First-principles data

As1 Cl1 F3 K1 (space group P-1, no. 2) | DFT-r2SCAN | mean Bader atomic volume of potassium 20.1 Å3 | mean Bader atomic volume of arsenic 14.9 Å3 | mean Bader atomic volume of chlorine 33.1 Å3 | mean Bader atomic volume of fluorine 15.3 Å3
Ni2CuZn (space group Cm) | DFT-r2SCAN | mean Bader atomic volume of nickel 11.4 Å3 | mean Bader atomic volume of copper 11.2 Å3 | mean Bader atomic volume of zinc 10.9 Å3
Ge1 O8 Sr1 V2 (space group C2/c, no. 15) | DFT-r2SCAN | mean Bader atomic volume of strontium 17.5 Å3 | mean Bader atomic volume of germanium 5.9 Å3 | mean Bader atomic volume of vanadium 7.5 Å3 | mean Bader atomic volume of oxygen 15.7 Å3
Co1 Fe3 (space group P2/m, no. 10) | DFT-r2SCAN | mean Bader atomic volume of iron 11.4 Å3 | mean Bader atomic volume of cobalt 11.8 Å3